Computed values

Crystal, Symmetry, Method, Result
Cd2P2Se6, R-3, r2SCAN+rVV10, "highest vibration at Γ, without the longitudinal shift 461 cm⁻¹; frequency of the strongest Raman line 218 cm⁻¹; scattering efficiency of the strongest Raman line above 50 cm⁻¹ 3352.9 10⁻⁹ per cm and steradian; scattering efficiency of all the Raman lines above 50 cm⁻¹, longitudinal ones aside 9474.7 10⁻⁹ per cm and steradian; share of the strongest Raman line in the area of all above 50 cm⁻¹, longitudinal ones aside 35 %"
Tl2ZrF6, P-3m1, r2SCAN+rVV10, "highest vibration at Γ, without the longitudinal shift 574 cm⁻¹; strongest Raman line between 120 and 400 cm⁻¹ 201 cm⁻¹; scattering efficiency of the strongest Raman line between 120 and 400 cm⁻¹ 55.7 10⁻⁹ per cm and steradian; scattering efficiency of all the Raman lines between 120 and 400 cm⁻¹, longitudinal ones aside 64.4 10⁻⁹ per cm and steradian; share of the strongest Raman line between 120 and 400 cm⁻¹ in the spectrum's area 39 %"
SbOBr, Pnma, r2SCAN+rVV10, "highest vibration at Γ, without the longitudinal shift 590 cm⁻¹; strongest Raman line between 120 and 400 cm⁻¹ 187 cm⁻¹; scattering efficiency of the strongest Raman line between 120 and 400 cm⁻¹ 2013.4 10⁻⁹ per cm and steradian; scattering efficiency of all the Raman lines between 120 and 400 cm⁻¹, longitudinal ones aside 2713.3 10⁻⁹ per cm and steradian; share of the strongest Raman line between 120 and 400 cm⁻¹ in the spectrum's area 44 %"
TiMoB4, P6/mmm, r2SCAN meta-GGA, "highest vibration at Γ, without the longitudinal shift 853 cm⁻¹; lowest optical vibration 179 cm⁻¹; root-mean-square frequency of the vibrations 522 cm⁻¹"
NiRhH2, R-3m, r2SCAN meta-GGA, "highest vibration at Γ, without the longitudinal shift 841 cm⁻¹; lowest optical vibration 115 cm⁻¹; frequency of H in step with its own copies 510 cm⁻¹"
KGeIF2, P2_1/m, r2SCAN+rVV10, "highest vibration at Γ, without the longitudinal shift 551 cm⁻¹; strongest Raman line between 120 and 400 cm⁻¹ 181 cm⁻¹; scattering efficiency of the strongest Raman line between 120 and 400 cm⁻¹ 79.4 10⁻⁹ per cm and steradian; scattering efficiency of all the Raman lines between 120 and 400 cm⁻¹, longitudinal ones aside 105.2 10⁻⁹ per cm and steradian; share of the strongest Raman line between 120 and 400 cm⁻¹ in the spectrum's area 3 %"
LiSi8, Pmm2, r2SCAN meta-GGA, "highest vibration at Γ, without the longitudinal shift 490 cm⁻¹; lowest optical vibration 88 cm⁻¹; root-mean-square frequency of the vibrations 331 cm⁻¹"
KPb2Cl5, I4/mcm, r2SCAN+rVV10, "highest vibration at Γ, without the longitudinal shift 220 cm⁻¹; frequency of the strongest Raman line 212 cm⁻¹; scattering efficiency of the strongest Raman line above 50 cm⁻¹ 432.9 10⁻⁹ per cm and steradian; scattering efficiency of all the Raman lines above 50 cm⁻¹, longitudinal ones aside 989.6 10⁻⁹ per cm and steradian; share of the strongest Raman line in the area of all above 50 cm⁻¹, longitudinal ones aside 44 %"